Calculated properties

formula  space group  case  theory  remark  result
KBaSb  #216  -  PET-MAD-S 1.6 (machine-learned potential)  -  shear modulus (Hill average) 11.12 GPa; Young's modulus (Hill average) 28.11 GPa; elastic constant C11 38.87 GPa; elastic constant C12 10.37 GPa; elastic constant C44 9.41 GPa; Poisson's ratio (Hill average) 0.264
CaCoPH  #166  -  HSE06 hybrid DFT  -  lowest optical phonon at the zone centre (negative if imaginary) 97.10 cm⁻¹
Al2SSe2  #9  -1% biaxial strain parallel to (010)  r2SCAN meta-GGA  -  volume 24.0 Å³ per atom
Rb3Al2GaBi3H3  #146  -  r²SCAN+D3(BJ)  -  calculated band gap 0.67 eV
MnSi4  #229  cell parameters taken from MnGe4  HSE06 hybrid DFT  -  density of states within about 0.2 eV of the Fermi level 0.361 states/eV per atom; spin polarisation near the Fermi level 21.11 %; largest spin moment on one atom 3.607 μB
In7N3As3Sb  #44  -1.6% [001] uniaxial strain  r2SCAN meta-GGA  -  lattice constant a 4.052 Å; lattice constant b 4.066 Å; lattice constant c 38.76 Å; density 6.201 g/cm³; mean distance to the nearest neighbour 2.411 Å; shortest distance from N to its first shell of neighbours 2.215 Å
NbRu2Pt  #123  +3.38% shear, axes [100] and [001]  DFT (PBEsol)  without LO-TO splitting  highest zone-center phonon frequency 227 cm⁻¹
CsKPbF6  #156  -1% biaxial strain parallel to (0001)  HSE06+BSE  -  binding energy of the lowest direct exciton 2.790 eV; energy of the lowest bright exciton 3.410 eV; refractive index at 589 nm with excitons 1.651